DFT results

Al₄PNSb₂ (P4̄m2, tetragonal) by HSE06 (remark: doubtful) -> theoretical direct gap Eg,dir 0.251 eV
Cd2ZnTe3 (P3m1) by B3LYP -> theoretical direct gap Eg,dir 1.728 eV
Ag3AsS4 (I-42m) by r2SCAN -> theoretical energy band gap 0.77 eV
Ca₂InSbO₆ (C2/m, monoclinic) by r2SCAN -> electron effective mass m* 0.38 mₑ
LiVSe₃ (Cm, monoclinic) by HSE06 -> theoretical direct gap Eg,dir 1.665 eV
BaCu2InSn (I-4m2) by PET-MAD-S 1.6 (machine-learned potential) -> volume 23.5 Å3/atom
NbTaW₂Si₂ (Fmm2, orthorhombic) by MACE-MPA-0 (machine-learned potential) -> G_Hill 110.3 GPa, Young's modulus (Voigt–Reuss–Hill average) 290.7 GPa, polycrystalline Poisson's ratio ν (Hill average) 0.317, longitudinal wave speed cL in a polycrystal 5.668 km/s, speed of sound (shear waves, polycrystal) 2.932 km/s, elastic-constant Debye temperature TD 395.8 K
Ga4AsSb3 (Pmm2) by HSE06 -> formation energy per atom -0.29 eV atom⁻¹